Simulation summary

NbTi2C2 (space group C2/c, monoclinic) | r²SCAN (remark: metallic, and in good metals electrons carry most of the heat) | κel at 300 K from the Wiedemann–Franz relation 27 W m⁻¹ K⁻¹ | bulk modulus divided by modulus of rigidity 1.51 | compressional wave velocity 8.06 km/s | shear-wave speed cs 4.77 km/s | mean sound velocity vm 5.29 km/s | T_Debye 678 K | minimum lattice thermal conductivity 1.8 W m⁻¹ K⁻¹